First-principles data

Task: estimate the QSGW with the vertex result for Na$_2$LiP (P6$_3$/mmc).
Answer: band gap by QSGW with the vertex 2.15 eV and least direct gap by QSGW with the vertex 2.15 eV

Q: What does r²SCAN+rVV10 give for beta-NaN$_3$?
A: The static dielectric constant is 4.4.
Experiment gives it a static permittivity of 6.4.

Q: What does r²SCAN+rVV10 give for SbI$_3$Br$_2$Cl$_6$ (P$\bar{1}$)?
A: The volume is 32.7 Å³/atom.

Task: estimate the GGA-PBEsol result for B2 ScCd (Pm$\bar{3}$m).
Answer: rise of pressure for each kelvin at fixed volume and 300 K by PBEsol 2.81 MPa/K and absolute value of the change of pressure for each kelvin at fixed volume and 300 K by PBEsol 2.81 MPa/K

Q: What does r²SCAN+rVV10, averaged at 300 K give for RbHgAuSe$_2$ (Cmme)?
A: The mean hole mass is 0.66 mₑ.

Task: estimate the HSE result for KCaTaS$_4$ (Pnma).
Answer: calculated band gap 3.54 eV

Task: estimate the r²SCAN+rVV10 result for Mg2HgTe3 (P3m1).
Answer: density 5.17 g/cm³, energy above competing phases 9 meV/atom and cohesive energy 2.71 eV/atom

Task: estimate the r²SCAN result for Chevrel-phase KMo$_6$S$_8$ (wavelength: 633, thickness: 10).
Answer: yellowness b* 2, chroma C* 3, share of sunlight that a flat surface absorbs 65 %, transmittance of daylight through a film 10 nm thick 34 %, width of the hyperbolic range of photon energy 0.00 eV and contrast of the reflectance between polarisations at 633 nm 1 points

Task: estimate the derived from G0W0 from r²SCAN (with r²SCAN's spin-orbit coupling added) result for Cd2SnSiP4 (I-4).
Answer: calculated mismatch between 1.7 eV and the gap by G0W0 with spin-orbit coupling 0.33 eV

Q: What does r²SCAN give for MgMnS4 (P21/c)?
A: The density is 3.05 g/cm³, the energy above competing phases is 37 meV/atom and the cohesive energy is 3.71 eV/atom.

Task: estimate the r²SCAN result for Cs$_2$Sn$_2$Ge$_2$O$_7$ (P$\bar{3}$m1).
Answer: magnetic moment 0.00 μB/atom

Q: What does HSE give for Al$_2$N$_3$H$_3$ (Imm2)?
A: The calculated least direct gap is 3.01 eV, the density is 2.27 g/cm³ and the energy above competing phases is 104 meV/atom.

Q: What does r²SCAN give for La$_3$Ga (Pm$\bar{3}$m)?
A: The density is 6.70 g/cm³, the energy above competing phases is 62 meV/atom and the states at Fermi level is 1.39 per eV per atom.

Q: What does GGA-PBE give for Na$_2$ZnSb$_4$ (I$\bar{4}$2d)?
A: The volume is 31.4 Å³/atom.

Task: estimate the GGA-PBE result for Zr$_2$SiAs$_3$ (P$\bar{4}$m2).
Answer: magnetic moment 0.00 μB/atom

Q: What does GGA-PBEsol give for Mg2Cd (I4/mmm)?
A: The density is 4.17 g/cm³ and the states at Fermi level is 0.36 per eV per atom.

Task: estimate the optB86b-vdW result for ZrTe$_5$ (Cmcm).
Answer: formation energy -0.49 eV/atom

Q: What does r²SCAN+rVV10 give for CsRbBr$_4$Cl$_2$ (Pmn2$_1$)?
A: The calculated band gap is 2.58 eV.

Task: estimate the r²SCAN result for Y$_2$Zr$_3$O$_9$ (P1).
Answer: volume 12.5 Å³/atom

Q: What does GGA-PBEsol give for RaSrMg$_2$Se$_4$ (Cm)?
A: The volume is 28.3 Å³/atom.

Q: What does r²SCAN+rVV10 give for SrMg$_2$Bi$_2$ (P$\bar{3}$m1)?
A: The hole mass in the heaviest direction is 0.48 mₑ, the holes' distance to the next band at their edge is 0.00 eV, the electrons' least distance to the next band, among the states near their edge is 0.30 eV, the holes' least distance to the next band, among the states near their edge is 0.00 eV, the mean mass of the heavier carrier is 0.44 mₑ and the contrast between the electrons' and the holes' directions is 2.0.

Task: estimate the r²SCAN result for cubic CsSnBr$_3$ (Pm$\bar{3}$m).
Answer: volume 39.6 Å³/atom

Q: What does r²SCAN give for Ni$_3$Ga$_3$Ge$_4$ (Im$\bar{3}$m)?
A: The formation energy is -0.13 eV/atom.

Task: estimate the HSE06+D3, of the electrons alone, at long wavelengths result for Zr$_2$N$_2$Se (P$\bar{3}$m1).
Answer: birefringence 0.048 and refractive index 2.963